Simulation summary

We ran r²SCAN, harmonic on LiPd2Ga (I4/mmm, no. 139) and found that its r2SCAN wavenumber of the lowest Γ-point optical phonon (negative when imaginary) is 117 cm-1, its highest zone-centre mode frequency from r²SCAN, neglecting LO–TO splitting is 401 cm-1, its ω_min at cell-doubling q-points (r2SCAN, negative if imaginary) is 72 cm-1, its r2SCAN most negative phonon frequency (0 if no imaginary modes) is 0 cm-1, its maximum phonon frequency (r2SCAN) is 405 cm-1 and its average phonon frequency (r2SCAN) is 202 cm-1.